First-principles data

We ran r2SCAN+rVV10 on a gain peak (mostly the umbrella of CH3 bonded to Si) in the infrared difference spectrum (after less before, reacting groups only, field normal to the surface, 20 cm-1 line width) of the step O-H* + SiMe3(NMe2) → O-SiMe3* + HNMe2 on hydroxylated α-Al2O3(1-102) surface with 4.1 terminal and 4.1 bridging OH groups per nm² (computational cell 1.2 nm² in area) (remark: such values missed their lab check in r2SCAN+rVV10; the product may have lower forms) and found that its ω_harm is 1262 cm^-1.